Calculated properties

C<sub>10</sub>H<sub>8</sub>Cl<sub>2</sub>CuN<sub>2</sub> in C2/c, No. 15 by r2SCAN+rVV10 => magnetisation 0.047 T
Co<sub>3</sub>Ni in Pm-3m, No. 221 by r²SCAN => states at the Fermi level per eV per atom of its element (Co 3d) 0.65, states at the Fermi level per eV per atom of its element (Ni 3d) 0.60
MoNiP2 in P63/mmc by r²SCAN => mean interband ε2 from 800 to 2500 nm 26
BaAu2In in R-3m by r²SCAN => nearest neighbours (Au–In) 2.84 Å, nearest neighbours (Ba–Au) 3.43 Å